Sc2OSe2 (#12) | r2SCAN | density: 4.32 g/cm³ | energy above competing phases: 44 meV/atom | cohesive energy: 5.75 eV/atom
ZnGa2O4(100)/Si(100) interface | r2SCAN+rVV10 with HSE06 band edges | valence offset (film less substrate): -3.35 eV | conduction offset (film less substrate): -0.0455 eV
Au(111)/LaAlO3(10−10) interface | r2SCAN+rVV10 with HSE06 band edges | electron barrier: 2.43 eV
CaIn2P2 (#194) | r2SCAN+rVV10 | shear modulus: 40 GPa | Young's modulus: 99 GPa
Ti2O(0001) on Ti(0001) | r2SCAN+rVV10 | work of separation: 4.91 J/m² | shortest distance across: 2.14 Å | contact potential: 0.680 eV
single-layer InSe supported on TiTe2 | r2SCAN+rVV10 | unrelaxed work of separation: 0.228 J/m² | spacing: 3.58 Å | work function of the contact: 5.02 eV | change of vacuum level on adding the sheet: -0.0465 eV
MgO(100) on InGaP2(001) [zincblende (100)], fit 2 | r2SCAN+rVV10 | work of separation: 0.772 J/m² | shortest distance across: 1.99 Å | interface dipole: -1.80 eV
Ia-3 In2O3(100) on P41212 SiO2(001), fit 2 | r2SCAN+rVV10 | work of separation: 1.84 J/m² | shortest distance across: 1.62 Å | interface dipole: -2.46 eV